Calculated properties

DFT (PBE) predicts that an inverse Heusler Fe2NiSi(1 1 0) slab (d_slab = 7.9 Å) has a density of states N(E) averaged over approximately E_F ± 0.2 eV of 0.717 states/eV per atom, a spin polarisation of the electronic states near the Fermi level of -30.38 % and a largest on-site spin moment of 2.962 Bohr magnetons.

DFT (PBEsol) predicts that a HfWO4(0 1 0) slab (space group Cmmm) (d_slab = 6.9 Å) has a density of states N(E) averaged over approximately E_F ± 0.2 eV of 0.715 states/eV per atom.